Calculated properties

r²SCAN gives Y5Co2Sn (space group I4/mcm) a DOS at EF with SOC of 0.47 per eV per atom. r²SCAN gives HfRuGe (space group P-62m) a DOS at EF with SOC of 0.36 per eV per atom. r²SCAN predicts that CaNiSb2 (space group P4/nmm) has a DOS at EF with SOC of 0.55 per eV per atom. r²SCAN predicts that Cs4TlAg3F12 (space group Im-3m) has a DOS at EF with SOC of 0.15 per eV per atom. r²SCAN gives Ta5Mo3 (space group P4/mmm) a DOS at EF with SOC of 0.86 per eV per atom. r²SCAN predicts that Cu2Au2Ga (space group C2/c) has a DOS at EF with SOC of 0.27 per eV per atom. r²SCAN predicts that SrYAuSi3 (space group Fmmm) has a DOS at EF with SOC of 0.37 per eV per atom. r²SCAN predicts that Sr2Zn5Sn3 (space group P4mm) has a DOS at EF with SOC of 0.25 per eV per atom.